DFT results

* ScHfRuCo [P4mm]: MACE-MPA-0 (machine-learned potential) ΔE_f -0.6 eV atom⁻¹
* CaAgZn4 [F-43m], Sc substitutional on Ca, on 1 of 4 sublattice sites: hybrid DFT (HSE06) density of electronic states g(E) within roughly 0.4 eV on either side of the Fermi level 0.347 states/eV per atom
* In2HfSiO7 [Cm], (010) surface, 4.4 Å film: DFT (PBEsol) CBM depth below vacuum 4.1 eV
* Pd4AuIn(100) surface [C2/m], 4.2 Å thick layer: DFT (r2SCAN) vacuum work function 4.4 eV
* Sc2Zn3Al [P6_3/mmc], neutral Al-on-Sc antisite, relative to the pure elements, supercell of 36 atoms: DFT (PBEsol) E_f 1.0 eV
* Fe3Ni2Pt4 [Imm2]: DFT (r2SCAN) density of electronic states g(E) within roughly 0.4 eV on either side of the Fermi level 0.602 states/eV per atom, spin polarization near the Fermi level -50.04 %, max. atomic spin moment m_s 3.221 μ_B
* Ir5RhSn8 [P1]: DFT (r2SCAN) calculated E_gap 0.0 eV
* Ti4MnCo5 [P4/mmm]: DFT (r2SCAN) net magnetization 0.8 Bohr magnetons per atom
* Sc7GaN8 [C2/m], neutral N vacancy defect (site 3 of 4), 32-atom supercell: DFT (r2SCAN) average outward displacement of the defect's nearest neighbors 0.075 Å, maximum atomic displacement in the host lattice 0.090 Å
* CaPtGa2(001) surface [Cmcm], 13.8 Å thick layer: r²SCAN+SOC (remark: doubtful) density of electronic states g(E) within roughly 0.2 eV on either side of the Fermi level 0.446 states/eV per atom
* FeCo5Ga6 [C2/m], Si substitutional on Ga (next to 6 Co and 2 Fe), on 1 of 12 sublattice sites: DFT (r2SCAN) density of electronic states g(E) within roughly 0.4 eV on either side of the Fermi level 0.472 states/eV per atom
* VHf3TaS10 [P3m1]: DFT-LDA density of electronic states g(E) within roughly 0.4 eV on either side of the Fermi level 0.331 states/eV per atom, spin polarization near the Fermi level 40.76 %, max. atomic spin moment m_s 1.107 μ_B
* VRu2Zn [P4/mmm], neutral vanadium-on-Ru antisite, 32-atom supercell: DFT (r2SCAN) density of electronic states g(E) within roughly 0.4 eV on either side of the Fermi level 0.618 states/eV per atom, spin polarization near the Fermi level 7.50 %, total magnetic moment per cell 2.851 μ_B, max. atomic spin moment m_s 1.961 μ_B
* Hf4C3N [P4/mmm]: DFT (r2SCAN) volume per atom 12 Å³/atom
* Nb2Ga3Al3 [P-4m2], neutral Ga-on-Nb antisite, relative to the pure elements, supercell of 32 atoms: PET-OMat-S+D3(BJ) (machine-learned potential) E_f 2.8 eV
* Cd4HgSTe4(11-20) surface [R3m], 4.5 Å thick layer: HISS ionization potential 6.1 eV
* CdZn3SeS2Te [Imm2]: DFT (r2SCAN) ΔE_f -0.8 eV atom⁻¹
* Mg2AgInTe4 [I-42m], Sc substituting for In, 1 in 5: AM05 calculated widest DOS gap near the Fermi level E_F 1.312 eV, calculated ε(lowest unoccupied) − ε(highest occupied) 1.312 eV
* PoS2 [Fm-3m]: DFT (PBEsol) density of electronic states g(E) within roughly 0.4 eV on either side of the Fermi level 0.291 states/eV per atom
* MgZrNi2Bi2(110) surface [I-42d], 6.6 Å thick layer: DFT (r2SCAN) mean distance to the closest neighbouring atom 2.604 Å, vertical distance between the film's topmost and bottommost nuclei 4.833 Å, min. internuclear distance 2.472 Å
* WNi2Cu [P4/mmm]: DFT (PBEsol) K_0 229 GPa
* TiV2Sb [P4_2/mmc], neutral vanadium vacancy defect, 32-atom supercell: r²SCAN+SOC density of electronic states g(E) within roughly 0.4 eV on either side of the Fermi level 1.085 states/eV per atom
* HfTiZr2O2 [Pm]: DFT (PBEsol) volume per atom 15 Å³/atom
* NaTl2MnCl6 [I4/m]: SCAN+rVV10 max. atomic spin moment m_s 3.765 μ_B
* ScNi6Si6 [P-31m]: SG4 density of electronic states g(E) within roughly 0.4 eV on either side of the Fermi level 0.528 states/eV per atom
* InGa2P3 [P2], neutral Ga vacancy defect (site 2 of 3), relative to the pure elements, supercell of 24 atoms: DFT (PBEsol) E_f 4.1 eV
* Mo2RhNi(110) surface [Pmmm], 6.6 Å thick layer: r²SCAN+rVV10 surface energy 2.9 J/m^2
* La2YScO6 [P2_1/c]: DFT (r2SCAN) min. internuclear distance 2.109 Å
* NbW3Mo2(110) surface [Imma], 4.0 Å thick layer: r²SCAN+SOC density of electronic states g(E) within roughly 0.2 eV on either side of the Fermi level 0.924 states/eV per atom
* MgLaCuZn [F-43m], Ca substitutional on Mg, on 1 of 8 sublattice sites: DFT (PBEsol) density of electronic states g(E) within roughly 0.4 eV on either side of the Fermi level 0.551 states/eV per atom
* scheelite-type KTcO4 [I41/a], (001) surface, 6.3 Å film: hybrid DFT (HSE06) calculated E_gap 4.9 eV
* nickel tantalate (NiTa2O6) [P4_2/mnm], Sb substitutional on Ta, on 1 of 8 sublattice sites: DFT (PBEsol) total magnetic moment per cell 8 μ_B, max. atomic spin moment m_s 1.569 μ_B